First-principles data

r²SCAN gives Cd diffusing by the vacancy mechanism in CuAl2 [I4/mcm, no. 140] (replacing aluminum, with an aluminum-site vacancy as its partner) (remark: this method missed its lab check; an upper bound) an activation energy for diffusion with a frozen-in vacancy concentration of 0.49 eV. optB86b-vdW on r2SCAN geometries gives Cd migration by the vacancy mechanism in TiB2 [P6/mmm] (on Ti's site, paired with a vacancy of Ti) (remark: the same calculation in r2SCAN missed its lab check; may not be converged with the cell's size) an activation energy for diffusion with a frozen-in vacancy concentration of 5.28 eV. PBEsol on r2SCAN geometries predicts that Be migration by the vacancy mechanism in TiC [Fm-3m] (on Ti's site, paired with a vacancy of Ti) (remark: the same calculation in r2SCAN missed its lab check; a lower path may be missing; may be too low, as another hop didn't converge) has an activation energy for diffusion with a frozen-in vacancy concentration of 3.64 eV. optB86b-vdW on r2SCAN geometries gives vanadium diffusing by the vacancy mechanism in MoP [P-6m2, no. 187] (replacing molybdenum, with a molybdenum-site vacancy as its partner) (remark: the same calculation in r2SCAN missed its lab check) an activation energy for diffusion with a frozen-in vacancy concentration of 3.95 eV. r²SCAN predicts that Si migration by the vacancy mechanism in Ni2Al3 [P-3m1] (on Al's site, paired with a vacancy of Al) (remark: this method missed its lab check) has an activation energy for diffusion with a frozen-in vacancy concentration of 1.02 eV. RPBE on r2SCAN geometries gives Ag diffusing by the vacancy mechanism in NbSi2 [P6222, no. 180] (replacing niobium, with a niobium-site vacancy as its partner) (remark: the same calculation in r2SCAN missed its lab check; an upper bound) an activation energy for diffusion with a frozen-in vacancy concentration of 4.39 eV. PBEsol on r2SCAN geometries predicts that Mg diffusing by the vacancy mechanism in Ti5Si3 [P63/mcm, no. 193] (replacing titanium, with a titanium-site vacancy as its partner) (remark: the same calculation in r2SCAN missed its lab check; a structure wasn't relaxed in its final electronic state) has an activation energy for diffusion with a frozen-in vacancy concentration of 2.65 eV. PBEsol on r2SCAN geometries gives Re migration by the vacancy mechanism in ScAl [Pm-3m] (on Al's site, paired with a vacancy of Al) (remark: the same calculation in r2SCAN missed its lab check) an activation energy for diffusion with a frozen-in vacancy concentration of 2.92 eV. RPBE on r2SCAN geometries predicts that Sn migration by the vacancy mechanism in W2C [P-31m] (on W's site, paired with a vacancy of W) (remark: the same calculation in r2SCAN missed its lab check) has an activation energy for diffusion with a frozen-in vacancy concentration of 2.29 eV. r²SCAN gives Ge diffusing by the vacancy mechanism in Ni2Si [Pnma, no. 62] (Ni-substitutional, in a pair with V_Ni, axes chosen so that c > a > b) (remark: this method missed its lab check) an activation energy for diffusion with a frozen-in vacancy concentration of 0.85 eV. optB86b-vdW on r2SCAN geometries gives K diffusing by the vacancy mechanism in NbC [Fm-3m, no. 225] (replacing niobium, with a niobium-site vacancy as its partner) (remark: the same calculation in r2SCAN missed its lab check; may not be converged with the cell's size; an upper bound) an activation energy for diffusion with a frozen-in vacancy concentration of 3.67 eV. RPBE on r2SCAN geometries predicts that W diffusing by the vacancy mechanism in ZrC [Fm-3m, no. 225] (replacing zirconium, with a zirconium-site vacancy as its partner) (remark: the same calculation in r2SCAN missed its lab check; a lower path may be missing) has an activation energy for diffusion with a frozen-in vacancy concentration of 5.00 eV. PBEsol on r2SCAN geometries gives Ga diffusing by the vacancy mechanism in NbN [P-6m2, no. 187] (replacing nitrogen, with a nitrogen-site vacancy as its partner) (remark: the same calculation in r2SCAN missed its lab check) an activation energy for diffusion with a frozen-in vacancy concentration of 2.65 eV. optB86b-vdW on r2SCAN geometries gives Nb diffusing by the vacancy mechanism in NiAl [Pm-3m, no. 221] (replacing aluminum, with an aluminum-site vacancy as its partner) (remark: the same calculation in r2SCAN missed its lab check; an upper bound) an activation energy for diffusion with a frozen-in vacancy concentration of 1.55 eV. RPBE on r2SCAN geometries predicts that La diffusing by the vacancy mechanism in CoSi2 [Fm-3m, no. 225] (replacing silicon, with a silicon-site vacancy as its partner) (remark: the same calculation in r2SCAN missed its lab check; a structure wasn't relaxed in its final electronic state; an upper bound) has an activation energy for diffusion with a frozen-in vacancy concentration of -0.45 eV. optB86b-vdW on r2SCAN geometries predicts that Zr diffusing by the vacancy mechanism in Ti2N [P42/mnm, no. 136] (replacing titanium, with a titanium-site vacancy as its partner) (remark: the same calculation in r2SCAN missed its lab check) has an activation energy for diffusion with a frozen-in vacancy concentration of 2.12 eV. PBEsol on r2SCAN geometries predicts that Ta diffusing by the vacancy mechanism in RhAl [Pm-3m, no. 221] (replacing rhodium, with a rhodium-site vacancy as its partner) (remark: the same calculation in r2SCAN missed its lab check; an upper bound) has an activation energy for diffusion with a frozen-in vacancy concentration of 3.46 eV. RPBE on r2SCAN geometries gives Cd diffusing by the vacancy mechanism in Nb4N3 [I4/mmm, no. 139] (replacing niobium, with a niobium-site vacancy as its partner) (remark: the same calculation in r2SCAN missed its lab check) an activation energy for diffusion with a frozen-in vacancy concentration of 3.12 eV. RPBE on r2SCAN geometries predicts that Mn migration by the vacancy mechanism in NbAl3 [I4/mmm] (on Al's site, paired with a vacancy of Al) (remark: the same calculation in r2SCAN missed its lab check) has an activation energy for diffusion with a frozen-in vacancy concentration of 1.22 eV. RPBE on r2SCAN geometries predicts that Pt diffusing by the vacancy mechanism in OsAl [Pm-3m, no. 221] (replacing aluminum, with an aluminum-site vacancy as its partner) (remark: the same calculation in r2SCAN missed its lab check; a lower, disordered structure isn't counted; an upper bound) has an activation energy for diffusion with a frozen-in vacancy concentration of 3.32 eV. optB86b-vdW on r2SCAN geometries gives Mn diffusing by the vacancy mechanism in Mo3Al [Pm-3n, no. 223] (replacing molybdenum, with a molybdenum-site vacancy as its partner) (remark: the same calculation in r2SCAN missed its lab check; an upper bound) an activation energy for diffusion with a frozen-in vacancy concentration of 2.85 eV. RPBE on r2SCAN geometries predicts that Cr diffusing by the vacancy mechanism in TiSi2 [Cmcm, no. 63] (on the Ti site, paired with a V_Ti, axes a < c < b) (remark: the same calculation in r2SCAN missed its lab check; an upper bound) has an activation energy for diffusion with a frozen-in vacancy concentration of 4.29 eV. PBEsol on r2SCAN geometries gives Ir diffusing by the vacancy mechanism in RuTi [Pm-3m, no. 221] (replacing ruthenium, with a ruthenium-site vacancy as its partner) (remark: the same calculation in r2SCAN missed its lab check; an upper bound) an activation energy for diffusion with a frozen-in vacancy concentration of 4.40 eV. optB86b-vdW on r2SCAN geometries gives Mn diffusing by the vacancy mechanism in TiSi [Pnma, no. 62] (replacing titanium, paired with a titanium vacancy, with b < c < a) (remark: the same calculation in r2SCAN missed its lab check) an activation energy for diffusion with a frozen-in vacancy concentration of 2.84 eV.